{"formula": "Ta3FeNi", "sg": "Cmmm", "case": "1 + 1 superlattice", "xc": "MS-PBEl", "density of electronic states g(E) within roughly 0.4 eV on either side of the Fermi level [states/eV per atom]": 0.853, "spin polarisation near the Fermi level [%]": -11.96, "largest local magnetic moment (spin contribution) [Bohr magnetons]": 1.905}
{"formula": "ordered Zn0.5Cd0.5S", "sg": "P4/mmm", "case": "1:1 superlattice", "xc": "PBEsol+SOC", "density of electronic states g(E) within roughly 0.4 eV on either side of the Fermi level [states/eV per atom]": 0.234}
{"formula": "1T-LiTiS2", "xc": "HSE06 hybrid DFT", "density of electronic states g(E) within roughly 0.4 eV on either side of the Fermi level [states/eV per atom]": 0.377}
{"formula": "FeRuN4", "sg": "P21212", "case": "2:2 superlattice", "xc": "GGA-PBEsol", "density of electronic states g(E) within roughly 0.4 eV on either side of the Fermi level [states/eV per atom]": 0.702}